rev-vdW-DF2 gives SiH$_3$SiH$_2$(ads) on C54-TiSi$_2$(111) (Si-term., 10.3 Cl/nm² preadsorbed) (slab cell with a surface area of 1.36 nm²) (remark: this method missed its lab check on clean surfaces; the surface itself rearranges; the layer rearranges into a higher form than its reference, and a lower one may exist; the layer has a lower arrangement that the search missed; may include a further rebuilding of the surface) a ΔE$_f$ [SiH$_4$(g)/H$_2$(g) reference] of -0.26 eV and an adsorption energy difference from the bare surface (positive if weaker) of 0.27 eV.
r2SCAN+rVV10//rev-vdW-DF2 gives SiH surface species on a NiSi$_2$(111) slab with silicon termination (remark: the same calculation in rev-vdW-DF2 missed its lab check) a ΔE$_f$ [SiH$_4$(g)/H$_2$(g) reference] of -0.10 eV.
HISS gives N on O's site in amorphous In-Zn oxide (In:Zn = 5:1) (at an O site originally bonded to Zn at 2.07 Å, In at 2.16 Å, In at 2.19 Å, In at 2.33 Å, Fermi level at the conduction band minimum, against ½N2 and ½O2) (remark: a learned potential made the glass; not checked against measurements, and a related check on crystals missed; one site in one model) a charged-state formation energy (q = -1) of 3.95 eV.
HSE06 (relaxed in HSE06) gives interstitial O$_2$ in amorphous In-Zn-O (In:Zn = 2:1) (at a void-edge site hosting molecular O$_2$ (S = 1) at q = 0, neither O coordinated to a metal, E$_F$ = E$_C$, O$_2$ gas reference) (remark: a learned potential made the glass; not checked against measurements, and a related check on crystals missed; without dispersion; one site in one model) a charged-state formation energy (q = 0) of 0.56 eV, a charged-state formation energy (q = -1) of -0.08 eV and a charged-state formation energy (q = -2) of 0.21 eV.